AcAsO3 [P21/m] by r2SCAN => formation energy -2.71 eV/atom
C18H28Br2O2 [P-1] by r2SCAN+rVV10 => mean Bader basin volume (C) 8.7 Å³, mean Bader basin volume (H) 7.0 Å³, mean Bader basin volume (O) 14.3 Å³, mean Bader basin volume (Br) 32.2 Å³
RbKAsCl6 [P312] by r2SCAN+rVV10 => mean Bader charge (Rb) 0.89 e, mean Bader charge (K) 0.86 e, mean Bader charge (As) 1.56 e, mean Bader charge (Cl) -0.55 e
Sn2Ti [I4/mcm] by r2SCAN => states at the Fermi level per eV per atom of its element (Ti 3d) 0.54, states at the Fermi level per eV per atom of its element (Sn 5s) 0.045, states at the Fermi level per eV per atom of its element (Sn 5p) 0.22
In3IrMg3Rh2 [P-62m] by r2SCAN => absorption of a small sphere in water (400 to 700 nm) 19 μm²/μm³, absorption of a small sphere in water (700 to 1350 nm) 6.1 μm²/μm³
Au4CaMg3 [P4/mmm] by r2SCAN => interband ε2 (3 eV) 2.2, interband ε2 (5 eV) 3.6
PScSeZr [R3m] by r2SCAN => nearest neighbours (Zr–P) 2.57 Å, nearest neighbours (Sc–P) 2.58 Å, nearest neighbours (Zr–Se) 2.82 Å
Ca2CmSbO6 [Pc] by r2SCAN => electron mass (at 24° from [101]) 0.65 m_e, electron mass (along b) 0.68 m_e, electron mass (at 12° from [10−1]) 0.69 m_e
Ca3Pt4Y2 [P2_1/c] by r2SCAN => plasma frequency 2.14 eV, rms Fermi velocity 3.07 ×10⁵ m/s, resistivity times mean free path 35.8 ×10⁻¹⁶ Ω m², lowest plasma frequency 2.00 eV, highest plasma frequency 2.39 eV, resistivity times mean free path along best axis 30.8 ×10⁻¹⁶ Ω m²
RhSnV6 [Pm-3] by r2SCAN => largest spin moment within a sphere 0.49 μB
CaLa2Sn5 [Cmcm] by r2SCAN => resistivity times mean free path along worst axis 38.4 ×10⁻¹⁶ Ω m²
AlBCr [Cmcm] by r2SCAN => colour CIELAB (L*) 76, colour CIELAB (a*) 1, colour CIELAB (b*) 4, colour CIELAB (C*) 4
As3Ni4Sr2Zn [P-4m2] by r2SCAN => permittivity at 633 nm (ε1) -6.2, permittivity at 633 nm (ε2) 14
As3Pd5Sr2 [Ibam] by r2SCAN => plasma frequency 2.40 eV, rms Fermi velocity 2.71 ×10⁵ m/s, resistivity times mean free path 25.1 ×10⁻¹⁶ Ω m², lowest plasma frequency 1.75 eV, highest plasma frequency 3.03 eV, resistivity times mean free path along best axis 16.7 ×10⁻¹⁶ Ω m²
PSc3 [Pnma] by r2SCAN => colour CIELAB (L*) 73, colour CIELAB (a*) 3, colour CIELAB (b*) 9, colour CIELAB (C*) 9
N3NpSr2 [Cmc2_1] by r2SCAN => electron mass (along b) 1.4 m_e, electron mass (along c) 4.6 m_e
Au6Ga2Ge [C2/m] by r2SCAN => colour CIELAB (L*) 89, colour CIELAB (a*) 0.00, colour CIELAB (b*) 4, colour CIELAB (C*) 4
Al [P-62m] by r2SCAN => elastic constant (C11) 124 GPa, elastic constant (C12) 78.3 GPa, elastic constant (C13) 56.3 GPa, elastic constant (C33) 148 GPa, elastic constant (C44) 10.5 GPa
Sc2MgC [P63/mmc] by r2SCAN => plasma frequency 1.86 eV, rms Fermi velocity 2.68 ×10⁵ m/s, resistivity times mean free path 40.6 ×10⁻¹⁶ Ω m², lowest plasma frequency 1.24 eV, highest plasma frequency 2.11 eV, resistivity times mean free path along best axis 32.9 ×10⁻¹⁶ Ω m²
AlMgScZn [Pmmm] by r2SCAN => field gradient Vzz (Sc) -1.96 ×10²¹ V/m², field gradient's asymmetry (Sc) 0.13, quadrupole coupling size (Sc) 10.4 MHz, highest NQR line (Sc) 2.23 MHz, field gradient Vzz (Mg) 1.32 ×10²¹ V/m², field gradient's asymmetry (Mg) 0.13
Cs2F6KTl [Fm-3m] by r2SCAN => computed band gap 4.59 eV
Cl6HfSr [R-3] by r2SCAN+rVV10 shifted to the HSE06 gap => refractive index at long wavelengths 1.80, electronic permittivity 3.24, refractive index at 589 nm 1.83, birefringence at long wavelengths 0.002, birefringence at 589 nm 0.001, Abbe number 32
Sr3NbV2O9 [P2] by r2SCAN+U => mean Bader basin volume (Sr) 15.6 Å³, mean Bader basin volume (Nb) 8.6 Å³, mean Bader basin volume (V) 7.1 Å³, mean Bader basin volume (O) 12.4 Å³
As2FeInO8 [I-4m2] by HSE06 => computed band gap 3.90 eV